Within DD-r2SCAN, interstitial F next to interstitial O in diamond-cubic Ge (space group Fd-3m) (in its lowest form at each charge) is found to have a minimum principal component of the elastic dipole tensor, charge state -1, Fermi level at the valence band maximum (positive for expansion) of 3.0 eV, a median eigenvalue of Pij for q = -1 and EF = Ev (positive = lattice expansion) of 4.1 eV and a P_max(q = -1, EF = E_VBM), largest eigenvalue of the elastic dipole tensor (positive = expansion) of 15.9 eV.
Within r²SCAN, a substitutional Zr impurity at the Hf site (Zr_Hf) in baddeleyite-type hafnium dioxide (most stable geometry for each charge state) (remark: the supercell may bias an open shell's anisotropy; not checked against measurements) is found to have a minimum principal component of the elastic dipole tensor, charge state -1, Fermi level at the valence band maximum (positive for expansion) of 1.3 eV, a median eigenvalue of Pij for q = -1 and EF = Ev (positive = lattice expansion) of 2.0 eV and a P_max(q = -1, EF = E_VBM), largest eigenvalue of the elastic dipole tensor (positive = expansion) of 8.0 eV.
Within DD-r2SCAN, a substitutional Rh impurity at the Si site (Rh_Si) in beta-trisilicon tetranitride (space group P6_3/m, no. 176) (most stable geometry for each charge state) (remark: not checked against measurements) is found to have a minimum principal component of the elastic dipole tensor, charge state +1, Fermi level at the valence band maximum (positive for expansion) of 4.1 eV, a median eigenvalue of Pij for q = +1 and EF = Ev (positive = lattice expansion) of 11.2 eV and a P_max(q = +1, EF = E_VBM), largest eigenvalue of the elastic dipole tensor (positive = expansion) of 11.8 eV.
Within r²SCAN, an interstitial Cu atom (Cu_i) in m-zirconium oxide (in the most stable geometry along its diffusion pathway) (remark: a rival form or path lies close; the supercell may bias an open shell's anisotropy; not checked against measurements) is found to have a minimum principal component of the elastic dipole tensor, charge state +2, Fermi level at the valence band maximum (positive for expansion) of 1.0 eV, a median eigenvalue of Pij for q = +2 and EF = Ev (positive = lattice expansion) of 8.8 eV and a P_max(q = +2, EF = E_VBM), largest eigenvalue of the elastic dipole tensor (positive = expansion) of 12.4 eV.
Within HSE, a complex of a C vacancy defect and a substitutional Cl impurity at the C site (Vac_C–Cl_C) in 4H-carborundum (most stable geometry for each charge state) (remark: not checked against measurements) is found to have a minimum principal component of the elastic dipole tensor, charge state +2, Fermi level at the valence band maximum (positive for expansion) of -6.2 eV, a median eigenvalue of Pij for q = +2 and EF = Ev (positive = lattice expansion) of 13.9 eV and a P_max(q = +2, EF = E_VBM), largest eigenvalue of the elastic dipole tensor (positive = expansion) of 26.3 eV.
A complex of an As vacancy defect and a substitutional P impurity at the As site (Vac_As–P_As) in ZB gallium(III) arsenide (in the most stable geometry along its diffusion pathway) was studied in GGA-PBEsol (remark: the same calculation in r2SCAN missed its lab check), where its minimum principal component of the elastic dipole tensor, charge state -1, Fermi level at the valence band maximum (positive for expansion) equals -18.7 eV, its median eigenvalue of Pij for q = -1 and EF = Ev (positive = lattice expansion) equals -18.6 eV and its P_max(q = -1, EF = E_VBM), largest eigenvalue of the elastic dipole tensor (positive = expansion) equals -6.3 eV.
Ca on Ga's site in wurtzite GaN (space group P63mc) (in its lowest form at each charge) was studied in HSEsol (remark: not checked against measurements), where its minimum principal component of the elastic dipole tensor, charge state +1, Fermi level at the valence band maximum (positive for expansion) equals 11.7 eV, its median eigenvalue of Pij for q = +1 and EF = Ev (positive = lattice expansion) equals 16.9 eV and its P_max(q = +1, EF = E_VBM), largest eigenvalue of the elastic dipole tensor (positive = expansion) equals 16.9 eV.
A complex of an interstitial H atom and a P vacancy defect (H_i–Vac_P) in zinc-blende indium(III) phosphide (space group F-43m, no. 216) (most stable geometry for each charge state) was studied in DD-r2SCAN, where its lowest principal elastic dipole moment at charge 0 (positive sign: defect expands the lattice) equals -11.2 eV, its second-largest principal component of the elastic dipole tensor for charge state 0 (positive if the defect expands the lattice) equals -8.6 eV and its maximum eigenvalue of the elastic dipole tensor Pij for q = 0 (positive = expansive) equals 0.0 eV.